First-principles data

According to r²SCAN, orthorhombic TlAgMgCdSe4 (P2221) has a calculated density of 5.60 g/cc, a formation energy ΔEcp relative to the most competing phases of 11 meV/atom and a cohesive energy per atom of 2.90 eV/atom.

At the r²SCAN level, a trigonal Hf3C2As2(0001) slab (P-3m1) shows an E_surf of 0.17 J m⁻².

According to r²SCAN, NaSc2Mg2B6 (P-6m2) has a V/N of 12.7 Å3/atom.

According to r²SCAN+rVV10, orthorhombic Cs2AgAsTe4 (Fddd) has a V/N of 38.7 Å3/atom.